r2SCAN+rVV10 run on Ga4SbAs3(210) (P-43m, cubic), top layer half a plane of Ga, then SbAs, from the bulk band edges finished: IP = 4.73 eV
RPA+ on HSE06's orbitals run on GaP, Zn migration by the interstitial mechanism, zinc-blende, charge 0 (remark: The program warned of gap_may_close) finished: three-dimensional diffusion barrier = 1.12 eV